DFT results

According to SevenNet-0 (machine-learned potential), Cd7BeS6Se2 [P3m1] has a Voigt–Reuss–Hill shear modulus of 11.15 GPa, a modulus of elasticity (Hill average) of 31.25 GPa, an elastic stiffness coefficient c11 of 67.98 GPa, an elastic stiffness coefficient c12 of 46.75 GPa, an elastic stiffness coefficient c13 of 39.46 GPa and an elastic stiffness coefficient c33 of 91.01 GPa.
At the PET-OMAD-S (machine-learned potential) level, CdHgZn2S4 [Ama2] shows a Voigt–Reuss–Hill shear modulus of 23.74 GPa, a modulus of elasticity (Hill average) of 63.64 GPa, a maximum phonon frequency at Γ (simulation cell) of 326.0 cm^-1, a total energy with respect to the I-4-ordered phase of 13.02 meV atom⁻¹, a Poisson's ratio from the Hill-averaged bulk and shear moduli of 0.341 and a longitudinal sound speed in the polycrystalline material of 4.259 km s⁻¹.
At the DFT (PBEsol) level, CaIn2As2 [P63/mmc] shows a Voigt–Reuss–Hill shear modulus of 31.34 GPa, a modulus of elasticity (Hill average) of 78.20 GPa, an elastic stiffness coefficient c11 of 97.52 GPa, an elastic stiffness coefficient c12 of 28.27 GPa, an elastic stiffness coefficient c13 of 30.17 GPa and an elastic stiffness coefficient c33 of 92.51 GPa.
According to HISS, CaNiSi2 [R-3m] (remark: doubtful: differences from other cells or methods may come from unequal k-meshes, smearings or other settings) has a Voigt–Reuss–Hill shear modulus of 54.56 GPa and a modulus of elasticity (Hill average) of 136.7 GPa.
According to MACE-MPA-0 (machine-learned potential), Ta2VFe3 [P63/mmc] has a Voigt–Reuss–Hill shear modulus of 70.63 GPa, a modulus of elasticity (Hill average) of 189.6 GPa, an elastic stiffness coefficient c11 of 333.0 GPa, an elastic stiffness coefficient c12 of 157.4 GPa, an elastic stiffness coefficient c13 of 125.8 GPa and an elastic stiffness coefficient c33 of 318.6 GPa.
According to rev-vdW-DF2, tin(II) oxide (SnO) [Pnma] has a Voigt–Reuss–Hill shear modulus of 12.16 GPa, a modulus of elasticity (Hill average) of 29.86 GPa and a Poisson's ratio from the Hill-averaged bulk and shear moduli of 0.228.
According to PET-MAD-S 1.6 (machine-learned potential), InBiS2 [P2/c] has a Voigt–Reuss–Hill shear modulus of 26.11 GPa, a modulus of elasticity (Hill average) of 68.38 GPa, a Poisson's ratio from the Hill-averaged bulk and shear moduli of 0.310, a longitudinal sound speed in the polycrystalline material of 3.860 km s⁻¹, a speed of sound (shear waves, polycrystal) of 2.027 km s⁻¹ and a θ_D from the mean sound velocity of 229.8 K.
According to MACE-MPA-0 (machine-learned potential), LiNbO3-type TiNiO3 (remark: not the ground state) has a Voigt–Reuss–Hill shear modulus of 64.85 GPa, a modulus of elasticity (Hill average) of 172.8 GPa, an elastic stiffness coefficient c11 of 290.2 GPa, an elastic stiffness coefficient c12 of 128.7 GPa, an elastic stiffness coefficient c13 of 116.3 GPa and an elastic stiffness coefficient c33 of 251.7 GPa.
At the PET-OMat-S+D3(BJ) (machine-learned potential) level, Sr2Ni3O8 [C2/m] shows a Voigt–Reuss–Hill shear modulus of 39.87 GPa, a modulus of elasticity (Hill average) of 106.4 GPa, a Poisson's ratio from the Hill-averaged bulk and shear moduli of 0.335, a longitudinal sound speed in the polycrystalline material of 5.634 km s⁻¹, a speed of sound (shear waves, polycrystal) of 2.808 km s⁻¹ and a θ_D from the mean sound velocity of 408.5 K.
According to DFT (PBEsol), iron orthovanadate (FeVO4) [C2/m] (remark: not the ground state; doubtful) has a Voigt–Reuss–Hill shear modulus of 54.53 GPa, a modulus of elasticity (Hill average) of 142.9 GPa, a Poisson's ratio from the Hill-averaged bulk and shear moduli of 0.310, a longitudinal sound speed in the polycrystalline material of 6.832 km s⁻¹, a speed of sound (shear waves, polycrystal) of 3.582 km s⁻¹ and a θ_D from the mean sound velocity of 534.4 K.
At the SevenNet-l3i5 (machine-learned potential) level, Cd5Hg2S7 [R3m] shows a Voigt–Reuss–Hill shear modulus of 15.12 GPa, a modulus of elasticity (Hill average) of 41.39 GPa, an elastic stiffness coefficient c11 of 77.14 GPa, an elastic stiffness coefficient c12 of 42.51 GPa, an elastic stiffness coefficient c13 of 37.75 GPa and an elastic stiffness coefficient c33 of 80.97 GPa.
According to PET-OMat-S (machine-learned potential), Nb5Mo3 [P4/mmm] has a Voigt–Reuss–Hill shear modulus of 45.53 GPa, a modulus of elasticity (Hill average) of 126.9 GPa, an elastic stiffness coefficient c11 of 313.1 GPa, an elastic stiffness coefficient c12 of 143.4 GPa, an elastic stiffness coefficient c13 of 142.2 GPa and an elastic stiffness coefficient c33 of 300.9 GPa.
At the MACE-MPA-0 (machine-learned potential) level, Sr2ZrAu3Sb4 [P-4m2] shows a Voigt–Reuss–Hill shear modulus of 13.91 GPa, a modulus of elasticity (Hill average) of 38.84 GPa, an elastic stiffness coefficient c11 of 75.45 GPa, an elastic stiffness coefficient c12 of 50.55 GPa, an elastic stiffness coefficient c13 of 54.38 GPa and an elastic stiffness coefficient c33 of 94.49 GPa.
At the PET-OMAD-S (machine-learned potential) level, Mg3STe2 [P3m1] shows a Voigt–Reuss–Hill shear modulus of 11.57 GPa, a modulus of elasticity (Hill average) of 31.58 GPa, an elastic stiffness coefficient c11 of 55.46 GPa, an elastic stiffness coefficient c12 of 32.37 GPa, an elastic stiffness coefficient c13 of 28.71 GPa and an elastic stiffness coefficient c33 of 60.00 GPa.
At the DFT (PBEsol) level, Ga2AlN2P [Imm2] shows a Voigt–Reuss–Hill shear modulus of 78.85 GPa, a modulus of elasticity (Hill average) of 199.0 GPa, a median of the optical transition energies of 5.545 eV, a Poisson's ratio from the Hill-averaged bulk and shear moduli of 0.262, an empirical Vickers hardness estimate of 11.91 GPa and a longitudinal sound speed in the polycrystalline material of 7.319 km s⁻¹.
At the PET-MAD-S 1.6 (machine-learned potential) level, Y3Lu3Al2N [Fmm2] shows a Voigt–Reuss–Hill shear modulus of 40.47 GPa, a modulus of elasticity (Hill average) of 101.3 GPa, a Poisson's ratio from the Hill-averaged bulk and shear moduli of 0.251, a longitudinal sound speed in the polycrystalline material of 4.241 km s⁻¹, a speed of sound (shear waves, polycrystal) of 2.444 km s⁻¹ and a θ_D from the mean sound velocity of 282.4 K.